Simulation summary

Ta5Fe in C2/m by PBEsol => volume per atom 16.3 Å^3/atom
tetragonal Au1 Pd1 Pt4 in P4/mmm by PET-MAD-S 1.6 (machine-learned potential) => volume per atom 15.7 Å^3/atom
tetragonal Ga3 N1 P2 in I-4m2 by PBEsol => volume per atom 16.8 Å^3/atom
trigonal Cs2 Fe1 H6 Mg1 in P-3m1 by LDA => volume per atom 15.0 Å^3/atom
trigonal Ca1 I6 K1 Sb1 in P312 by r²SCAN => volume per atom 46.1 Å^3/atom
trigonal Ga2 Mn1 Rh3 in P-3m1 by PBEsol => volume per atom 13.4 Å^3/atom
Ga2SbAs in Cm by r2SCAN+D4 => volume per atom 25.4 Å^3/atom
tetragonal C4 Ta1 Zr4 in I4/m by r²SCAN => volume per atom 14.0 Å^3/atom
Pd2In in Pnma by PBEsol => volume per atom 16.2 Å^3/atom
monoclinic Pb1 S1 Sn1 Te1 in P2_1/m by PBEsol => volume per atom 28.2 Å^3/atom
Rb2NbBr2I4 in C2/m by PBEsol => volume per atom 36.8 Å^3/atom
chalcopyrite CdSiAs2 by SevenNet-l3i5 (machine-learned potential) => volume per atom 24.8 Å^3/atom
monoclinic Bi1 Sb2 Sc1 Se3 Te3 in Pm by HSE06+D3 => volume per atom 29.7 Å^3/atom
ScAu2Zn2Ga in P-3m1 by r²SCAN => volume per atom 16.9 Å^3/atom
rhombohedral Ag3 Al4 in R-3m by PBEsol => volume per atom 16.3 Å^3/atom
monoclinic As1 Ca1 Zn1 in C2/m by PET-OMAD-S (machine-learned potential) => volume per atom 22.1 Å^3/atom
orthorhombic Ag1 Au2 In2 in Pmmn by PBEsol => volume per atom 20.6 Å^3/atom
tetragonal Co1 Mo2 Ni1 Ti4 in I4/mmm by rev-vdW-DF2 => volume per atom 14.3 Å^3/atom
tetragonal N1 Ti1 V3 in P4/mmm by PET-OMAD-S (machine-learned potential) => volume per atom 12.2 Å^3/atom
tetragonal Cu2 Ti3 in I4/mmm by PET-OMat-S (machine-learned potential) => volume per atom 14.9 Å^3/atom
Ca2Sc2AlSe6 in C2/m by PET-MAD-S 1.6 (machine-learned potential) => volume per atom 24.2 Å^3/atom
tetragonal Al5 Nb1 Ni2 in I4/mmm by PBEsol => volume per atom 13.7 Å^3/atom
trigonal Co1 Ir1 O6 Sr1 in P312 by SG4 => volume per atom 13.0 Å^3/atom
orthorhombic Cu1 Ni1 Pt1 Ru1 in Imm2 by HSE06 => volume per atom 12.8 Å^3/atom